Computed values

r2SCAN predicts that an O atom (bonded to 2 In, 1 Ga and 1 Zn; 3.76 Å from the defect) at interstitial H (charge -1; as a hydroxyl; nearest metals Ga at 2.6 Å, Zn at 2.6 Å, Zn at 2.7 Å, In at 3.0 Å and Ga at 3.2 Å) in amorphous InGaZnO$_{4}$ (a-InGaZnO$_{4}$) (remark: such values missed their lab check; a learned potential made the glass; it may ionize in a larger cell; metals trap two of the electrons, and in HSE06 such forms are almost never as stable as charge +1; includes a lasting rearrangement of the glass) has a quadrupole coupling C_Q of ¹⁷O of -2.80 MHz and a field-gradient asymmetry η of 0.38.